Simulation summary

With G0W0 from r2SCAN, we obtain for Ba2TiO4 (P2_1/c) a G0W0 Fermi surface complexity factor for electrons of 1, a G0W0 electron effective mass along the lightest direction of 0.37 m_e, a largest principal electron effective mass (G₀W₀) of 0.77 m_e, an assured G₀W₀ conduction-band complexity factor of 1 and an assured conduction-band density of states effective mass in the G0W0 approximation of 0.54 m_e.
Calculations on ordered InSe0.75S0.25 (P6_3mc) with G0W0 from r2SCAN yield a G0W0 Fermi surface complexity factor for electrons of 1, a G0W0 electron effective mass along the lightest direction of 0.13 m_e, a largest principal electron effective mass (G₀W₀) of 0.16 m_e, an assured G₀W₀ conduction-band complexity factor of 1 and an assured conduction-band density of states effective mass in the G0W0 approximation of 0.15 m_e.